First-principles data

With r2SCAN+rVV10, we obtain for orthorhombic InVO4 a magnetic moment per atom of 0.0 μ_B/atom.

Calculations on tetragonal NbMn2Ni9 in P4/mmm with r2SCAN (remark: the magnetic order is undecided) yield a magnetic moment per atom of 0.9 μ_B/atom.

Calculations on orthorhombic MgBe2Te3 in Cmc21 with HSE06 yield a magnetic moment per atom of 0.0 μ_B/atom.

With r2SCAN, we obtain for orthorhombic HoPt4 in Cmmm (remark: 4f moments left out) a magnetic moment per atom of 0.0 μ_B/atom.

Calculations on tetragonal ordered In0.5Al0.5Sb in P-4m2 with HSE06 yield a magnetic moment per atom of 0.0 μ_B/atom.

Calculations on orthorhombic NdPd6Au5 in Immm with r2SCAN (remark: 4f moments left out) yield a magnetic moment per atom of 0.0 μ_B/atom.

With r2SCAN, we obtain for rock-salt GdBi a magnetic moment per atom of 0.0 μ_B/atom.

With r2SCAN, we obtain for cubic TiBe in Pm-3m a magnetic moment per atom of 0.0 μ_B/atom.

With r2SCAN+rVV10, we obtain for RbHfF5 in P21/c a magnetic moment per atom of 0.0 μ_B/atom.

With r2SCAN, we obtain for orthorhombic LiMgGe in Pmmn a magnetic moment per atom of 0.0 μ_B/atom.

Calculations on YIn2Sn in P4/mmm with r2SCAN+rVV10 yield a magnetic moment per atom of 0.0 μ_B/atom.

With r2SCAN, we obtain for hexagonal Ba5Zn3Ga2Pb in P-6m2 a magnetic moment per atom of 0.0 μ_B/atom.